Simulation summary

gas-phase SiH₂Cl₂ activation by PtCl₂(CO)₂ through oxidative addition to yield PtH(SiHCl₂)Cl₂(CO)₂; transition-state theory with Eckart tunneling on ωB97M-V//ωB97X-D3(BJ) (remark: this method missed its lab check on rates; may be far slower at low pressure); log10 of the rate constant in cm³ molecule⁻¹ s⁻¹ (100 °C, high-pressure limit): -27.0; log10 of the rate constant in cm³ molecule⁻¹ s⁻¹ (200 °C, high-pressure limit): -24.4; log10 of the rate constant in cm³ molecule⁻¹ s⁻¹ (300 °C, high-pressure limit): -22.7; log10 of the rate constant in cm³ molecule⁻¹ s⁻¹ (400 °C, high-pressure limit): -21.5
CNC(CH₂)NC adsorbed on the Ru(0001) surface precovered with 9.8 × 10^14 O atoms/cm², surface cell area 1.02 nm²; optB88-vdW//rev-vdW-DF2 (remark: the same calculation in rev-vdW-DF2 missed its lab check on clean surfaces); formation energy (against CH4(g), NH3(g) and H2(g)): 6.80 eV; change in adsorption energy from the clean surface (positive if weaker): 1.43 eV
Hf(OMe)4 adsorbed on hydroxylated monoclinic HfO2(-111), with 2.3 terminal OH and 2.3 bridging OH per nm², coverage 0.76 per nm², intact; HSE06-D3//r²SCAN+rVV10 (remark: not checked against measurements; counts from the monomer, though the vapour can be largely dimers; a bond of the surface opens); adsorption energy (negative if bound): -4.24 eV
dissociation of adsorbed HCHO into HCO* and H* on Si-terminated t-MoSi₂(112) (tetragonal); RPBE//rev-vdW-DF2 (remark: not checked against measurements); reaction energy (each species adsorbed separately): 0.29 eV
bare Al(111) surface, Cl atom (in ClH2Si; bonded to Si, and to Al of the surface) of reacted SiH2Cl2 (split into ClH2Si (on Al) and Cl (on Al)), surface concentration Γ = 0.91 nm⁻²; RPBE ΔSCF on r²SCAN+rVV10 geometries (remark: its lab check passed, but had no case like this; other products may be lower); core-level Cl 2p3/2 binding energy (from the Fermi level, calibrated to one measured line): 199.36 eV
amorphous ternary oxide containing indium and zinc in a mole ratio of 1 to 3, Zn atom (bonded to 4 O; 2.62 Å from the defect) at interstitial H (charge +1; as a hydroxyl; nearest metals Zn at 2.3 Å, Zn at 2.4 Å, Zn at 2.5 Å, Zn at 2.6 Å and Zn at 2.7 Å); DFT-r2SCAN (remark: not checked against measurements; a learned potential made the glass; without the cell's charged background, about 0.2 eV higher per unit of positive charge; with the core hole its sign may differ); initial-state Zn 1s binding-energy shift (relative to its element's mean in the defect-free film): 0.17 eV; initial-state Zn 1s binding-energy shift (relative to the same atom without the defect): 0.09 eV
atomic nitrogen adsorbed on the aluminum-terminated (100) surface of RuAl, 1.4 N/nm², most stable site; rev-vdW-DF2; largest displacement of a host atom: 0.31 Å; strain energy of the host lattice: 0.71 eV
Ga(OH)₂(H₂O)–AsH₂ + H2O (aqueous Ga–As cleavage, GaAs cluster model), +3 explicit H2O, pure H2O, hydrolysis; ωB97M-V/SMD//B3LYP-D4 (remark: this method missed its lab check; rough, as its top isn't a saddle; the metal has fewer neighbors than in many solids, so may react far more easily than its film; the metal may hold too few waters; ωB97M-V's barriers on metals are below measured ones); gas-phase electronic part of the Gibbs energy barrier at 25 °C: 34.2 kJ/mol; continuum solvation part of the Gibbs energy barrier at 25 °C: 21.7 kJ/mol; zero-point part of the Gibbs energy barrier at 25 °C: -5.0 kJ/mol; thermal enthalpy part of the Gibbs energy barrier at 25 °C: 1.9 kJ/mol; entropic (-TΔS) part of the Gibbs energy barrier at 25 °C: 37.1 kJ/mol
vacant O site near the boundary between non-crystalline Al₂O₃ and non-crystalline InGaZn₄O₇, 6.7 Å into the amorphous InGaZn4O7 from interface 2, total charge 0, reaction: the O vacancy + H2 → 2 H on its cations; RPBE + transition-state theory with a kT/h prefactor (remark: one path at one site in one model; the products have a lower arrangement; not checked against measurements); log10 of the zero-point-corrected reverse rate per second (at 125 °C): 5.2; log10 of the zero-point-corrected reverse rate per second (at 400 °C): 8.6
bare W(110), C atom (bonded to 2 H, C and S) of intact adsorbed EtSH, coverage 0.88 per nm²; r²SCAN ΔSCF on r²SCAN+rVV10 geometries (remark: its lab check passed, but had no case like this; at best metastable, as a reacted form is lower); core-level C 1s binding energy (from the Fermi level, calibrated to one measured line): 285.09 eV
LiPtGa₂ (Fm-3m, #225), crystal structure from r2SCAN; LAK; product ρλ of resistivity and mean free path (constant mean free path): 10.2 ×10⁻¹⁶ Ω m²
the gas-phase dissociative ionization e⁻ + Hf(NMe2)2(OMe) → Hf(NMe2)(OMe)⁺ + NMe2 + 2 e⁻; B2GP-PLYP-D3(BJ)//ωB97X-D3(BJ) (remark: not checked against measurements); thermochemical threshold energy at 0 K: 9.60 eV